| Crystal | Space group | Case | Method | Remark | Result | experiment |
|---|---|---|---|---|---|---|
| TaIrO4 | No. 31 | vanadium on the tantalum site, substitution level 1/4 | r2SCAN | - | substitution energy -0.12 eV | - |
| SnSi2 | I41/amd | (100) surface, 8.2 Å film, hydrogen-capped | WC | - | calculated energy gap 0.64 eV | - |
| ScSe | I4/mmm | under -1.6% of biaxial strain in the (001) plane | r2SCAN | - | density of states within about 0.4 eV of the Fermi energy 0.585 states/eV per atom | - |
| HfWN2 | No. 187 | chlorine on the nitrogen site (Cl_N), substitution level 1/18 | r2SCAN | - | density of states within about 0.4 eV of the Fermi energy 0.239 states/eV per atom | - |
| CsSrCl3 | Cmcm | - | MACE-MPA-0 (machine-learned potential) | - | volume 36.1 Å^3/atom | - |
| AlInGa6N8 | P1 | - | MACE-MPA-0 (machine-learned potential) | - | volume 12.0 Å^3/atom | - |
| CsRbFCl | No. 99 | (110) surface, 12.6-Å-thick slab | LDA | - | γ_surf 0.15 J m⁻² | - |
| cubic double perovskite Ba2MgReO6 | - | - | WC | doubtful | density of states within about 0.4 eV of the Fermi energy 0.386 states/eV per atom; spin polarization near E_F 18.31 % | - |
| Tl2O | No. 166 | two-dimensional structure, 4 layers thick | PBE+D3(BJ) | - | conduction band minimum below the vacuum level 3.77 eV | - |
| CsCl-type TlI | Pm-3m | neutral I interstitial, 32-atom cell | revTPSS | doubtful | total magnetization of the cell 0.333 Bohr magnetons; maximum atom-resolved spin moment 0.082 Bohr magnetons | - |
| MgZnO2 | No. 115 | neutral oxygen vacancy (V_O), supercell of 32 atoms | PBE | - | calculated widest gap in the density of states around E_F 2.061 eV; calculated HOMO-LUMO energy gap ΔE_HL 2.061 eV | Mg0.5Zn0.5O (alloy): band gap 4.5 eV (film, metastable solid solution) |
| In4ScAlN6 | No. 8 | - | PBE | - | polycrystalline longitudinal elastic wave velocity v_l 6.029 km/s; aggregate shear-wave velocity V_S 3.148 km/s; Debye temperature from elastic constants 427.3 K | - |
| La2Sb | No. 139 | neutral lanthanum vacancy (V_La) (8-fold site), supercell of 30 atoms | PBEsol | - | density of states within about 0.4 eV of the Fermi energy 1.091 states/eV per atom | - |
| Si2N2O | - | (110) film, about 14 Å thick, with Sb for the outermost N | r2SCAN | - | conduction band minimum below the vacuum level 4.33 eV | - |
| TiPtSi2 | No. 31 | - | PBE | - | a-axis length 3.568 Å; unit cell dimension b 5.519 Å; c-axis lattice parameter 6.309 Å | - |
| zinc-blende SnC | - | - | HSE06 | - | calculated energy gap 1.63 eV | - |
| Ge3Si3N8 | No. 5 | - | PBEsol | doubtful: it includes the strain energy of another functional's geometry | heat of formation -0.66 eV atom⁻¹ | - |
| SnGeSi10 | Cm | neutral Si vacancy (site 2 of 6), 36-atom cell, from the pure elements | PBE | doubtful | formation energy E_f 2.10 eV | - |
| WMoTe4 | - | sheet | optB88-vdW | - | work function 4.05 eV | - |
| LaIrSi3 | No. 107 | neutral iridium antisite on the silicon site (Ir_Si) (5-fold site), 25-atom cell, chemical potentials of the pure elements | optB88-vdW | doubtful: it includes the strain energy of another functional's geometry | formation energy E_f -0.43 eV | - |
| B6P5As | Cm | neutral P vacancy (site 4 of 5), 36-atom cell | r2SCAN | - | mean outward NN displacement Δr around the defect 0.141 Å; largest displacement of a host atom 0.176 Å | - |
| HfZrN | Pmn21 | - | r2SCAN | - | a-axis length 3.271 Å; unit cell dimension b 5.450 Å; c-axis lattice parameter 5.295 Å | - |
| Ru2Al3 | No. 139 | (001) surface, 21.4-Å-thick slab | optB86b-vdW | - | work function 3.41 eV | - |
| CoNiGeSi | No. 26 | (010) surface, 11.7-Å-thick slab | PBEsol | - | average distance from each atom to its closest neighbor 2.265 Å; separation of the film's two opposite outermost atomic planes 10.34 Å; minimum interatomic distance 2.218 Å | - |